| compound | case | theory | remark | result |
|---|---|---|---|---|
| Si-H-terminated α-cristobalite SiO2(101) (4.9 groups/nm²) | reaction Ru(tmm)(CO)3 → Ru(tmm)(CO)2* + CO (Ru(tmm)(CO)3 = tricarbonyl(trimethylenemethane)ruthenium), 1.63 nm² cell, gas at 10 Pa | transition-state theory on optB88-vdW//r²SCAN+rVV10 | r2SCAN+rVV10 missed its lab check on sticking probabilities; a higher saddle may lie on the way | log10 of the net rate per site in s⁻¹, ignoring competing reactions (150 °C) -14.7; log10 of the net rate per site in s⁻¹, ignoring competing reactions (250 °C) -11.7; log10 of the net rate per site in s⁻¹, ignoring competing reactions (350 °C) -9.7; log10 of the net rate per site in s⁻¹, ignoring competing reactions (450 °C) -8.2 |
| amorphous Si3N4 with 4.3 NH2 and 4.3 NH per 100 Å² of surface | reaction [C2H3O2]* + MoO2Cl2 → Cl* + [C2H3O2]MoO2Cl at a full inhibitor layer of acetic acid (bound by AcOH + NH2* → C2H3O2* + NH3; 4.3 per nm²), less one molecule per cell,, 1.16 nm² cell, gas at 10 Pa | transition-state theory on HSE06-D3(BJ)//r²SCAN+rVV10 | not checked against measurements; from a constrained structure, not a true saddle; its edge-sharing tetrahedra may be unusually reactive; one patch of a glass that a learned potential made; the slab has a lower form; with estimated vibrations | log10 of the net rate per site in s⁻¹, ignoring competing reactions (250 °C) -5.8; log10 of the net rate per site in s⁻¹, ignoring competing reactions (400 °C) -4.4; log10 of the net rate per site in s⁻¹, ignoring competing reactions (550 °C) -3.6 |